DFT results

NbMnSi (P-62m, hexagonal), +1.5% biaxial strain in the (0001) plane | PBEsol | net magnetic moment μ 0.20 Bohr magnetons per atom
MnAsTe₃ (C2/m, monoclinic) | vdW-DF-C09 | net magnetic moment μ 0.00 Bohr magnetons per atom
ZrVCSi (R3m, rhombohedral) | PBEsol | net magnetic moment μ 0.08 Bohr magnetons per atom
MgFeCr₄O₈ (Imm2, orthorhombic) | r2SCAN | net magnetic moment μ 0.29 Bohr magnetons per atom
goethite (HFeO2) (Pnma), +3% biaxial strain in the (010) plane, other dimensions held | PBEsol+U | net magnetic moment μ 0.00 Bohr magnetons per atom
ZnMn₂Se₄ (Fd-3m, cubic), -1.5% biaxial strain in the (001) plane | PBE | net magnetic moment μ 1.11 Bohr magnetons per atom
Cu2MnSnSe4 (Amm2) | HSE06 | net magnetic moment μ 0.60 Bohr magnetons per atom
Sr₂ZrRuO₆ (I4/m, tetragonal), -1.6% biaxial strain in the (100) plane | PBEsol | net magnetic moment μ 0.20 Bohr magnetons per atom